DFT results

Task: estimate the HSE06-D3(BJ)//r2SCAN+rVV10 with a ωB97M-V cluster correction result for the reaction N-H* + N-Si(NH2)3* → (N)2Si(NH2)2* + NH3 (condensation; following N-H* + SiCl4 → N-SiCl3* + HCl and then N-SiCl3* + NH3 → N-SiCl2(NH2)* + HCl and then N-SiCl2(NH2)* + NH3 → N-SiCl(NH2)2* + HCl and then N-SiCl(NH2)2* + NH3 → N-Si(NH2)3* + HCl; the grafted Si is bonded to one NH of the surface) on β-Si3N4(0001) functionalized with 6.0 NH2 and 6.0 NH per square nanometer (1.50 nm² supercell) (remark: not checked against measurements; a higher saddle may lie on the way; the by-product is still bonded).
Answer: reverse barrier (from the adsorbed products) 0.43 eV